diamond cubic Si (space group Fd-3m), Au on Si's site next to B on Si's site, charge +1, spin 1/2, about C3v symmetry, nucleus: Si with 4 Si at 2.35 to 2.36 Å, 5.74 Å from the atom with the most spin, mean of 3 alike | PBEsol on HSE06 geometries (remark: sensitive to the k-mesh; the isotropic part lacks core polarization) | isotropic ²⁹Si hyperfine coupling a: -5.25 MHz | axial ²⁹Si hyperfine coupling b (A∥ = a + 2b): -1.56 MHz
α-quartz SiO2, Hf–O defect pair (Hf_Si–O_i), charge -1, spin 1/2, about C1 symmetry, nucleus: Si with 4 O at 1.59 to 1.63 Å, 2.96 Å from the atom with the most spin | r2SCAN on HSE06 geometries (remark: the isotropic part lacks core polarization) | isotropic ²⁹Si hyperfine coupling a: 1.32 MHz | axial ²⁹Si hyperfine coupling b (A∥ = a + 2b): -0.42 MHz
β-Si3N4 (space group P6_3/m), vacancy–vacancy defect pair (Vac_N–Vac_Si), charge 0, spin 1/2, on the N site with 3 Si at a mean 1.73 Å, about Cs symmetry, nucleus: Si with 4 N at 1.62 to 1.78 Å, 3.39 Å from the atom with the most spin, mean of 2 alike | DD-PBE0 on HSE06 geometries (remark: the isotropic part lacks core polarization) | isotropic ²⁹Si hyperfine coupling a: 3.42 MHz | axial ²⁹Si hyperfine coupling b (A∥ = a + 2b): -0.35 MHz
4H-SiC (space group P6_3mc), Ga on the Si site (Ga_Si), 4H polytype, charge 0, spin 1/2, on the hexagonal site of Si, about C1 symmetry, nucleus: Si with 4 C at 1.85 to 1.89 Å, 1.85 Å from the atom with the most spin | DD-PBE0 on HSE06 geometries (remark: the isotropic part lacks core polarization) | isotropic ²⁹Si hyperfine coupling a: 12.7 MHz | axial ²⁹Si hyperfine coupling b (A∥ = a + 2b): 0.25 MHz